DFT results

tungsten aluminum boride (Cmcm, No. 63), r2SCAN-relaxed structure, c < a < b by DFT (PBEsol) => G/A (ballistic) across (001) 0.327 ×10¹⁵ S/m², G/A (ballistic) across (100) 0.454 ×10¹⁵ S/m², G/A (ballistic) across (010) 0.202 ×10¹⁵ S/m², G/A (ballistic) across (110) 0.445 ×10¹⁵ S/m², G/A (ballistic) across (101) 0.394 ×10¹⁵ S/m², G/A (ballistic) across (011) 0.322 ×10¹⁵ S/m²
wurtzite gallium nitride, complex of a nitrogen vacancy and boron at the gallium position (V_N–B_Ga), charge +3, atom: Ga with 3 N at 1.86 to 1.87 Å, 2.3 Å from the defect by r2SCAN meta-GGA => ground-state Bader charge of Ga 1.50 e, defect-induced change in the Bader charge on gallium -0.11 e
Si3Ge in the P-4m2 structure with 1.56% substitution of Ge by P (dopant density 1.9×10²⁰ cm⁻³), ordered alloy, neutral dopants in a periodic supercell, undoped r2SCAN lattice parameters, without SOC by LAK on r2SCAN geometries (remark: the same calculation in HSE06 missed its lab check) => free-carrier optical mass for light polarised along c (rigid-band host, equal electron concentration) 0.315 m₀, in-plane (⊥ c) electron optical mass for the rigid-band host at equal carrier concentration 0.557 m₀
oxygen interstitial defect in a-Ga-Zn-O, Ga/Zn = 1/5, at a site where it rests at charge 0 as a peroxide ion, with O bonded to Zn at 1.97 Å, Zn at 2.26 Å, Zn at 2.31 Å, Zn at 2.35 Å, and O bonded to Zn at 2.01 Å, Zn at 2.16 Å, Fermi level at the conduction band minimum, against ½O2 by DD-PBE0 (remark: a learned potential made the glass; not checked against measurements, and a related check on crystals missed; one site in one model) => ΔEf (charge 0) 0.62 eV, ΔEf (charge -2) -2.31 eV
amorphous TiSi2O6, one H2 molecule, at one cell's bottleneck, in a ring of 1 Ti, 7 Si and 8 O atoms, centred 1.78 Å from the nearest atom of the undisturbed glass, closest contact H to O 2.24 Å by rev-vdW-DF2 on r2SCAN+rVV10 geometries (remark: not checked against measurements; a learned potential made the glass) => permeation activation energy EP (maximum along the most favorable pathway through the glass, measured from the free gas) 0.47 eV, energy barrier for diffusion along the easiest path through the glass (highest point minus lowest-energy site) 0.61 eV
bare AlN(11-20), neutral Si atom on Al's site, 1.07 nm² supercell by HSE06-D3(BJ)//r2SCAN+rVV10 (remark: r2SCAN+rVV10 missed its lab check; includes a rearrangement of the surface; the reference has a trapped carrier, so it depends on that one's depth) => segregation energy from the fifth atomic layer to the fourth atomic layer (negative if favourable) -0.23 eV
α-cristobalite SiO2(101) surface with 2.4 OSi(CH3)3 and 2.4 OH groups per nm², Zr atom (bonded to 4 Cl, and to O of the surface) of intact adsorbed ZrCl4, adsorbed at an areal density of 0.61/nm² by r2SCAN+rVV10 (remark: one of several forms of this termination) => d_min(Zr–Cl) 2.32 Å, longest Zr–Cl bond 2.42 Å, zirconium–oxygen bond distance to the surface 2.31 Å, height above the topmost non-hydrogen atom of the adsorbate-free surface -1.3 Å
OSG (SiCOH) with two methyl groups per three Si atoms (modeled as Si27C18O45H54), reaction Si-CH3 + NH3 → Si-NH2 + CH4 of one molecule with one Si-CH3 bond, one representative site, d(Si–C) = 1.84 Å, attacked Si bound to 3 O + 1 C, leaving C to 3 H + 1 Si, ∠Si–C–X = 109°, 111°, 113° by PBE0-D3(BJ) on r2SCAN+rVV10 geometries (remark: barely checked against measurements; the glass is a bond-switching model; probably about 0.2 eV too low, to judge by coupled cluster on molecules) => saddle-point energy (isolated molecule + pristine glass taken as zero) 2.30 eV, barrier height from the molecule's lowest-energy configuration adjacent to the bond 2.57 eV
Si(001) 2×1 surface, H-terminated away from the reaction site, with one C atom immediately beneath the site, reaction SiHCl3(g) → SiHCl2* + Cl* (dissociative adsorption) at the two atoms of one dimer (bare Si and bare Si), 2.36 nm² surface cell by transition-state theory on rev-vdW-DF2//r2SCAN+rVV10 (remark: r2SCAN+rVV10 missed its lab check on barriers) => log10(rate/s⁻¹) per free site from the gas at 1 Torr, 400 °C 2.3, log10(rate/s⁻¹) per free site from the gas at 1 Torr, 600 °C 2.1, log10(rate/s⁻¹) per free site from the gas at 1 Torr, 800 °C 2.0, log10(rate/s⁻¹) per free site from the gas at 1 Torr, 1000 °C 2.0, log10 of the surface reaction rate constant in s⁻¹, starting from the adsorbed state, at 400 °C 10.5, log10 of the surface reaction rate constant in s⁻¹, starting from the adsorbed state, at 600 °C 10.8
Si(100)-(2×1) with coadsorbed OH and H (one pair per dimer, all OH along one edge of the dimer row), band of the Si-H stretch of SiH bonded to three Si (one mode per cell) at the reacting site before the step O-H* + HfCl4 → O-HfCl3* + HCl, cell area 1.2 nm² by r2SCAN+rVV10 => ⟨d⟩ of the stretching bonds 1.494 Å, Cartesian interatomic force constant along the bond 15.9 eV/Å²
LuAu3 (Pmmn), r2SCAN structure, axes a < c < b by LAK => G/A (ballistic) across (001) 0.416 ×10¹⁵ S/m², G/A (ballistic) across (100) 0.520 ×10¹⁵ S/m², G/A (ballistic) across (010) 0.554 ×10¹⁵ S/m², G/A (ballistic) across (110) 0.527 ×10¹⁵ S/m², G/A (ballistic) across (101) 0.492 ×10¹⁵ S/m², G/A (ballistic) across (011) 0.508 ×10¹⁵ S/m²
one He atom on free-standing monolayer h-BN with a ten-atom hole (two fused rings) whose 8 rim atoms each carry one H, the relaxed defect's two sides differ, and one is called the upper by r2SCAN+rVV10 => zero-point contribution to the permeation TS energy with respect to the isolated gas-phase species 0.020 eV
rocksalt magnesium oxide, complex of interstitial hydrogen and interstitial hydrogen (H_i–H_i), charge +1, spin 1/2, about D2h symmetry, nucleus: O with 6 Mg at 2.09 to 2.11 Å, 2.75 Å from the atom with the most spin, mean of 2 alike by HSE06 hybrid DFT (remark: this charge is never the stable one) => local p-channel spin population (PAW-sphere projection) 0.007 electrons
m-hafnium oxide, oxygen self-interstitial (O_i), spin-polarized, total moment 0 μB at charge state 0 and 1 μB at charge state -1 by DD-r2SCAN (remark: a lower electronic state was found; one charge is never the lowest (negative U); such values missed their lab check) => Franck–Condon energy EFC in final charge state 0, from the ground-state geometry of initial charge state -1 3.04 eV
a-InGaZnO4 (low density, 5.53 g/cc), O atom (neighbours Ga at 2.00 Å (which has 5 O), In at 2.11 Å (4 O), Zn at 2.14 Å (4 O), In at 2.26 Å (5 O); 2.76 Å from the defect) at an O vacancy (charge +2; the missing O was bonded to 2 In, 1 Ga and 1 Zn; nearest metals Ga at 2.0 Å, Zn at 2.0 Å, In at 2.2 Å, In at 2.7 Å and In at 2.8 Å) by r2SCAN ΔSCF (remark: not checked against measurements; a learned potential made the glass; without the cell's charged background, about 0.2 eV higher per unit of positive charge) => ΔBE(O 1s) relative to the O mean in the defect-free film 0.38 eV
RuCp2 adsorbed on Ru(0001) precovered with 7.5 NH per nm², surface cell area 1.59 nm² by rev-vdW-DF2 => net Bader charge of the adsorbate -0.01 e, change in surface work function after adsorption -0.15 eV, maximum harmonic vibrational wavenumber of the adsorbate 3146 cm^-1
water-induced Si-C bond scission in the Si(OH)3-CH2CH2SiH3 cluster model of SiC or SiCO in aqueous solution, model with 3 extra explicit waters, reacting directly in pure water without forming an adduct by ωB97M-V/SMD//B3LYP-D4 (remark: this method missed its lab check) => electronic complexation energy (reactant complex minus separated reactants) -39.5 kJ mol⁻¹, electronic energy of the transition state relative to the separated reactants (Si-O forms, Si-C breaks and 4 H transfers) 149.6 kJ/mol, electronic energy of the post-reaction complex with respect to the separated reactants -132.0 kJ mol⁻¹
the reaction Si3H8* + Cl* → SiH3SiH2SiH2* + HCl* on Si-terminated tetragonal MoSi2(112) by r2SCAN+rVV10//rev-vdW-DF2 (remark: the same calculation in rev-vdW-DF2 missed its lab check) => activation barrier with respect to the separately adsorbed reactants 1.47 eV
adsorbed atomic Cl on substrate-free monolayer WS2, areal density of adsorbates: 0.72 nm⁻² by RPBE-D3//r2SCAN+rVV10 (remark: not checked against measurements) => Ead (negative values indicate attraction to the surface) -0.84 eV, adsorption energy E_ads, with ½ E(Cl2) as the adsorbate reference 0.46 eV
amorphous In-Ga-Zn oxide (In:Ga:Zn = 1:3:6), O atom (neighbours Zn at 1.91 Å (which has 3 O), Ga at 1.93 Å (4 O), Zn at 1.99 Å (4 O), Zn at 2.17 Å (4 O); 2.67 Å from the defect) at an O vacancy (charge 0; the missing O was bonded to 1 Ga and 3 Zn; nearest metals Zn at 1.5 Å, Ga at 1.5 Å, Zn at 2.0 Å, Zn at 2.3 Å and Zn at 3.4 Å) by HSE06 on r2SCAN geometries (remark: such values missed their lab check; a learned potential made the glass) => oxygen-17 quadrupolar coupling C_Q 3.79 MHz, electric field gradient asymmetry parameter 0.38
Hf-doped wurtzite ZnO with Hf on 4.17% of cation sites and charge-compensating vacancies on 4.17% of cation sites, fully relaxed, single Zn44Hf2O48 SQS by DFT (PBEsol) (remark: not checked against measurements; the gap is narrow, which makes responses unsure) => squared thickness-mode coupling factor k_t² 5.0 %
amorphous SiO2 with an orthorhombic Hf0.5Zr0.5O2(100) overlayer, mean line of the regular Zr atoms inside the orthorhombic Hf0.5Zr0.5O2 in a stack by PBEsol ΔSCF on HSE06 geometries (remark: one small model of the interface; the alloy is an ordered stand-in) => difference of the Zr 3d binding energy from that of gaseous ZrF4 (the solid's counted from the valence band maximum of orthorhombic Hf0.5Zr0.5O2, and the gas's from the vacuum level) -10.85 eV
bare InP(110), O atom (bonded to P and In of the surface; one of 2 alike) of reacted O3 (split into 3 × O (on In and P)), coverage 0.68 per nm² by HSE06 ΔSCF on r2SCAN+rVV10 geometries (remark: its lab check passed, but had no case like this; other products may be lower) => O 1s binding energy (referenced to the vacuum level of the adsorbate-free surface, calibrated to one measured line) 535.48 eV
bare AlN(10-10), band of the rock of CH3 bonded to N (the 3rd highest in wavenumber of 4 such; one mode per cell) at the reacting site after the step SiMe3(NMe2) → SiMe3* + NMe2*, cell area 0.9 nm² by DFT (PBEsol) (remark: the product may have lower forms) => harmonic normal-mode frequency 1051 cm^-1